Calculated properties

According to scalar-relativistic r²SCAN, an isolated neutral Co–Sb atom pair (Φ = V/VC, with VC the bare-nucleus Coulomb repulsion, lowest electronic state found) (remark: not checked against measurements) has a screening function of the repulsive pair potential at 0.7 Å of 0.0227, a screening function of the repulsive pair potential at 0.8 Å of 0.0159 and a screening function of the repulsive pair potential at 0.9 Å of 0.0113. At the scalar-relativistic r²SCAN level, an isolated neutral Hf–W atom pair (Φ = V/VC, with VC the bare-nucleus Coulomb repulsion, lowest electronic state found) (remark: not checked against measurements) shows a screening function of the repulsive pair potential at 0.4 Å of 0.0528, a screening function of the repulsive pair potential at 0.45 Å of 0.0414, a screening function of the repulsive pair potential at 0.5 Å of 0.0323, a screening function of the repulsive pair potential at 0.6 Å of 0.0197, a screening function of the repulsive pair potential at 0.7 Å of 0.0123 and a screening function of the repulsive pair potential at 0.8 Å of 0.00787. According to scalar-relativistic r²SCAN, an isolated pair of neutral K and Zr atoms (lowest electronic state found, the interaction energy over the bare nuclei's repulsion) (remark: not checked against measurements; r2SCAN's free Zr atom has a configuration that isn't the lowest in CCSD(T)) has a screening function of the repulsive pair potential at 2.8 Å of -6.71e-05. According to scalar-relativistic r²SCAN, an isolated neutral Ar–Cs atom pair (Φ = V/VC, with VC the bare-nucleus Coulomb repulsion, lowest electronic state found) (remark: not checked against measurements) has a screening function of the repulsive pair potential at 3.25 Å of 2.85e-05, a screening function of the repulsive pair potential at 3.5 Å of 1.44e-05 and a screening function of the repulsive pair potential at 3.75 Å of 8.24e-06. According to scalar-relativistic r²SCAN, an isolated neutral He–As atom pair (Φ = V/VC, with VC the bare-nucleus Coulomb repulsion, lowest electronic state found) (remark: not checked against measurements) has a screening function of the repulsive pair potential at 2.2 Å of 0.00129, a screening function of the repulsive pair potential at 2.4 Å of 0.000785, a screening function of the repulsive pair potential at 2.6 Å of 0.000470, a screening function of the repulsive pair potential at 2.8 Å of 0.000278 and a screening function of the repulsive pair potential at 3 Å of 0.000163. According to scalar-relativistic r²SCAN, an isolated neutral Al–I atom pair (Φ = V/VC, with VC the bare-nucleus Coulomb repulsion, lowest electronic state found) (remark: not checked against measurements) has a screening function of the repulsive pair potential at 0.25 Å of 0.186, a screening function of the repulsive pair potential at 0.3 Å of 0.149, a screening function of the repulsive pair potential at 0.35 Å of 0.120, a screening function of the repulsive pair potential at 0.4 Å of 0.0972, a screening function of the repulsive pair potential at 0.45 Å of 0.0792 and a screening function of the repulsive pair potential at 0.5 Å of 0.0655. According to scalar-relativistic r²SCAN, an isolated pair of neutral Kr and W atoms (lowest electronic state found, the interaction energy over the bare nuclei's repulsion) (remark: not checked against measurements; lacks spin-orbit coupling, which matters here) has a screening function of the repulsive pair potential at 3 Å of 7.54e-06 and a screening function of the repulsive pair potential at 3.25 Å of 1.64e-06. According to scalar-relativistic r²SCAN, an isolated neutral Si–W atom pair (Φ = V/VC, with VC the bare-nucleus Coulomb repulsion, lowest electronic state found) (remark: not checked against measurements; lacks spin-orbit coupling, which matters here) has a screening function of the repulsive pair potential at 1.5 Å of 0.00107, a screening function of the repulsive pair potential at 1.6 Å of 0.000604, a screening function of the repulsive pair potential at 1.8 Å of 7.56e-06, a screening function of the repulsive pair potential at 2 Å of -0.000287 and a screening function of the repulsive pair potential at 2.2 Å of -0.000423. At the scalar-relativistic r²SCAN level, an isolated pair of neutral Mn and Mo atoms (lowest electronic state found, the interaction energy over the bare nuclei's repulsion) (remark: not checked against measurements) shows a screening function of the repulsive pair potential at 1.2 Å of 0.00249, a screening function of the repulsive pair potential at 1.3 Å of 0.00146, a screening function of the repulsive pair potential at 1.4 Å of 0.000790, a screening function of the repulsive pair potential at 1.5 Å of 0.000392, a screening function of the repulsive pair potential at 1.6 Å of 0.000176 and a screening function of the repulsive pair potential at 1.8 Å of 2.52e-05. According to scalar-relativistic r²SCAN, an isolated neutral Mn–Cu atom pair (Φ = V/VC, with VC the bare-nucleus Coulomb repulsion, lowest electronic state found) (remark: not checked against measurements) has a screening function of the repulsive pair potential at 2 Å of -0.000243 and a screening function of the repulsive pair potential at 2.2 Å of -0.000367. At the scalar-relativistic r²SCAN level, an isolated pair of neutral K and Ba atoms (lowest electronic state found, the interaction energy over the bare nuclei's repulsion) (remark: not checked against measurements) shows a screening function of the repulsive pair potential at 0.25 Å of 0.176, a screening function of the repulsive pair potential at 0.3 Å of 0.137, a screening function of the repulsive pair potential at 0.35 Å of 0.108, a screening function of the repulsive pair potential at 0.4 Å of 0.0866, a screening function of the repulsive pair potential at 0.45 Å of 0.0711 and a screening function of the repulsive pair potential at 0.5 Å of 0.0590. According to scalar-relativistic r²SCAN, an isolated pair of neutral N and Se atoms (lowest electronic state found, the interaction energy over the bare nuclei's repulsion) (remark: not checked against measurements) has a screening function of the repulsive pair potential at 1.5 Å of -0.00139. According to scalar-relativistic r²SCAN, an isolated neutral Cs–Hf atom pair (Φ = V/VC, with VC the bare-nucleus Coulomb repulsion, lowest electronic state found) (remark: not checked against measurements) has a screening function of the repulsive pair potential at 0.9 Å of 0.00757, a screening function of the repulsive pair potential at 1 Å of 0.00544 and a screening function of the repulsive pair potential at 1.1 Å of 0.00394. According to scalar-relativistic r²SCAN, an isolated neutral Nb–Bi atom pair (Φ = V/VC, with VC the bare-nucleus Coulomb repulsion, lowest electronic state found) (remark: not checked against measurements) has a screening function of the repulsive pair potential at 0.4 Å of 0.0636, a screening function of the repulsive pair potential at 0.45 Å of 0.0501, a screening function of the repulsive pair potential at 0.5 Å of 0.0400, a screening function of the repulsive pair potential at 0.6 Å of 0.0266, a screening function of the repulsive pair potential at 0.7 Å of 0.0182 and a screening function of the repulsive pair potential at 0.8 Å of 0.0125. At the scalar-relativistic r²SCAN level, an isolated neutral Cd–Hg atom pair (Φ = V/VC, with VC the bare-nucleus Coulomb repulsion, lowest electronic state found) (remark: not checked against measurements) shows a screening function of the repulsive pair potential at 0.9 Å of 0.00820, a screening function of the repulsive pair potential at 1 Å of 0.00584, a screening function of the repulsive pair potential at 1.1 Å of 0.00418, a screening function of the repulsive pair potential at 1.2 Å of 0.00301, a screening function of the repulsive pair potential at 1.3 Å of 0.00218 and a screening function of the repulsive pair potential at 1.4 Å of 0.00156. At the scalar-relativistic r²SCAN level, an isolated neutral Si–V atom pair (Φ = V/VC, with VC the bare-nucleus Coulomb repulsion, lowest electronic state found) (remark: not checked against measurements) shows a screening function of the repulsive pair potential at 0.15 Å of 0.359, a screening function of the repulsive pair potential at 0.2 Å of 0.273, a screening function of the repulsive pair potential at 0.25 Å of 0.217, a screening function of the repulsive pair potential at 0.3 Å of 0.177, a screening function of the repulsive pair potential at 0.35 Å of 0.141 and a screening function of the repulsive pair potential at 0.4 Å of 0.112. At the scalar-relativistic r²SCAN level, an isolated pair of neutral He and La atoms (lowest electronic state found, the interaction energy over the bare nuclei's repulsion) (remark: not checked against measurements; r2SCAN's free La atom has a configuration that isn't the lowest in CCSD(T)) shows a screening function of the repulsive pair potential at 0.6 Å of 0.0610, a screening function of the repulsive pair potential at 0.7 Å of 0.0438, a screening function of the repulsive pair potential at 0.8 Å of 0.0317, a screening function of the repulsive pair potential at 0.9 Å of 0.0234, a screening function of the repulsive pair potential at 1 Å of 0.0175 and a screening function of the repulsive pair potential at 1.1 Å of 0.0133. According to scalar-relativistic r²SCAN, an isolated neutral Sr–Nb atom pair (Φ = V/VC, with VC the bare-nucleus Coulomb repulsion, lowest electronic state found) (remark: not checked against measurements) has a screening function of the repulsive pair potential at 0.7 Å of 0.0240, a screening function of the repulsive pair potential at 0.8 Å of 0.0173, a screening function of the repulsive pair potential at 0.9 Å of 0.0125, a screening function of the repulsive pair potential at 1 Å of 0.00898, a screening function of the repulsive pair potential at 1.1 Å of 0.00646 and a screening function of the repulsive pair potential at 1.2 Å of 0.00460. At the scalar-relativistic r²SCAN level, an isolated neutral I–Cs atom pair (Φ = V/VC, with VC the bare-nucleus Coulomb repulsion, lowest electronic state found) (remark: not checked against measurements) shows a screening function of the repulsive pair potential at 0.35 Å of 0.0862, a screening function of the repulsive pair potential at 0.4 Å of 0.0688, a screening function of the repulsive pair potential at 0.45 Å of 0.0555, a screening function of the repulsive pair potential at 0.5 Å of 0.0453, a screening function of the repulsive pair potential at 0.6 Å of 0.0301 and a screening function of the repulsive pair potential at 0.7 Å of 0.0212. According to scalar-relativistic r²SCAN, an isolated neutral Ni–In atom pair (Φ = V/VC, with VC the bare-nucleus Coulomb repulsion, lowest electronic state found) (remark: not checked against measurements) has a screening function of the repulsive pair potential at 2.2 Å of -0.000196. According to scalar-relativistic r²SCAN, an isolated neutral Xe–Pb atom pair (Φ = V/VC, with VC the bare-nucleus Coulomb repulsion, lowest electronic state found) (remark: not checked against measurements) has a screening function of the repulsive pair potential at 0.9 Å of 0.00867, a screening function of the repulsive pair potential at 1 Å of 0.00616 and a screening function of the repulsive pair potential at 1.1 Å of 0.00441. According to scalar-relativistic r²SCAN, an isolated neutral P–Kr atom pair (Φ = V/VC, with VC the bare-nucleus Coulomb repulsion, lowest electronic state found) (remark: not checked against measurements) has a screening function of the repulsive pair potential at 1.8 Å of 0.00122, a screening function of the repulsive pair potential at 2 Å of 0.000765, a screening function of the repulsive pair potential at 2.2 Å of 0.000581, a screening function of the repulsive pair potential at 2.4 Å of 0.000466, a screening function of the repulsive pair potential at 2.6 Å of 0.000282 and a screening function of the repulsive pair potential at 2.8 Å of 0.000165. At the scalar-relativistic r²SCAN level, an isolated neutral Se–Ir atom pair (Φ = V/VC, with VC the bare-nucleus Coulomb repulsion, lowest electronic state found) (remark: not checked against measurements; lacks spin-orbit coupling, which matters here) shows a screening function of the repulsive pair potential at 1.1 Å of 0.00371, a screening function of the repulsive pair potential at 1.2 Å of 0.00248, a screening function of the repulsive pair potential at 1.3 Å of 0.00161, a screening function of the repulsive pair potential at 1.4 Å of 0.00101, a screening function of the repulsive pair potential at 1.5 Å of 0.000587 and a screening function of the repulsive pair potential at 1.6 Å of 0.000292. At the scalar-relativistic r²SCAN level, an isolated neutral C–Ne atom pair (Φ = V/VC, with VC the bare-nucleus Coulomb repulsion, lowest electronic state found) (remark: not checked against measurements) shows a screening function of the repulsive pair potential at 0.3 Å of 0.232, a screening function of the repulsive pair potential at 0.35 Å of 0.193, a screening function of the repulsive pair potential at 0.4 Å of 0.158, a screening function of the repulsive pair potential at 0.45 Å of 0.128, a screening function of the repulsive pair potential at 0.5 Å of 0.103 and a screening function of the repulsive pair potential at 0.6 Å of 0.0668. At the scalar-relativistic r²SCAN level, an isolated pair of neutral Al and Ge atoms (lowest electronic state found, the interaction energy over the bare nuclei's repulsion) (remark: not checked against measurements) shows a screening function of the repulsive pair potential at 1.1 Å of 0.00798, a screening function of the repulsive pair potential at 1.2 Å of 0.00591, a screening function of the repulsive pair potential at 1.3 Å of 0.00431, a screening function of the repulsive pair potential at 1.4 Å of 0.00306, a screening function of the repulsive pair potential at 1.5 Å of 0.00207 and a screening function of the repulsive pair potential at 1.6 Å of 0.00129. At the scalar-relativistic r²SCAN level, an isolated pair of neutral K and Au atoms (lowest electronic state found, the interaction energy over the bare nuclei's repulsion) (remark: not checked against measurements) shows a screening function of the repulsive pair potential at 0.3 Å of 0.120, a screening function of the repulsive pair potential at 0.35 Å of 0.0939, a screening function of the repulsive pair potential at 0.4 Å of 0.0742, a screening function of the repulsive pair potential at 0.45 Å of 0.0590, a screening function of the repulsive pair potential at 0.5 Å of 0.0476 and a screening function of the repulsive pair potential at 0.6 Å of 0.0321. At the scalar-relativistic r²SCAN level, an isolated neutral S–Au atom pair (Φ = V/VC, with VC the bare-nucleus Coulomb repulsion, lowest electronic state found) (remark: not checked against measurements) shows a screening function of the repulsive pair potential at 0.3 Å of 0.122, a screening function of the repulsive pair potential at 0.35 Å of 0.0959, a screening function of the repulsive pair potential at 0.4 Å of 0.0761, a screening function of the repulsive pair potential at 0.45 Å of 0.0607, a screening function of the repulsive pair potential at 0.5 Å of 0.0488 and a screening function of the repulsive pair potential at 0.6 Å of 0.0327. At the scalar-relativistic r²SCAN level, an isolated neutral Nb–Ru atom pair (Φ = V/VC, with VC the bare-nucleus Coulomb repulsion, lowest electronic state found) (remark: not checked against measurements) shows a screening function of the repulsive pair potential at 0.3 Å of 0.124, a screening function of the repulsive pair potential at 0.35 Å of 0.0984, a screening function of the repulsive pair potential at 0.4 Å of 0.0794, a screening function of the repulsive pair potential at 0.45 Å of 0.0626, a screening function of the repulsive pair potential at 0.5 Å of 0.0503 and a screening function of the repulsive pair potential at 0.6 Å of 0.0341. According to scalar-relativistic r²SCAN, an isolated neutral Ba–Re atom pair (Φ = V/VC, with VC the bare-nucleus Coulomb repulsion, lowest electronic state found) (remark: not checked against measurements; lacks spin-orbit coupling, which matters here) has a screening function of the repulsive pair potential at 2 Å of 4.07e-05, a screening function of the repulsive pair potential at 2.2 Å of -3.3e-05 and a screening function of the repulsive pair potential at 2.4 Å of -6.3e-05. According to scalar-relativistic r²SCAN, an isolated neutral Lu–Tl atom pair (Φ = V/VC, with VC the bare-nucleus Coulomb repulsion, lowest electronic state found) (remark: not checked against measurements; lacks spin-orbit coupling, which matters here) has a screening function of the repulsive pair potential at 2 Å of 0.000115, a screening function of the repulsive pair potential at 2.2 Å of 3.33e-05, a screening function of the repulsive pair potential at 2.4 Å of -1.37e-05 and a screening function of the repulsive pair potential at 2.6 Å of -3.92e-05. At the scalar-relativistic r²SCAN level, an isolated neutral O–Cl atom pair (Φ = V/VC, with VC the bare-nucleus Coulomb repulsion, lowest electronic state found) (remark: not checked against measurements) shows a screening function of the repulsive pair potential at 0.1 Å of 0.518, a screening function of the repulsive pair potential at 0.125 Å of 0.455, a screening function of the repulsive pair potential at 0.15 Å of 0.403, a screening function of the repulsive pair potential at 0.2 Å of 0.321, a screening function of the repulsive pair potential at 0.25 Å of 0.254 and a screening function of the repulsive pair potential at 0.3 Å of 0.202. According to scalar-relativistic r²SCAN, an isolated neutral Kr–Ru atom pair (Φ = V/VC, with VC the bare-nucleus Coulomb repulsion, lowest electronic state found) (remark: not checked against measurements) has a screening function of the repulsive pair potential at 2.4 Å of 7.39e-05, a screening function of the repulsive pair potential at 2.6 Å of 3.49e-05, a screening function of the repulsive pair potential at 2.8 Å of 1.55e-05, a screening function of the repulsive pair potential at 3 Å of 5.8e-06 and a screening function of the repulsive pair potential at 3.25 Å of 3.1e-08.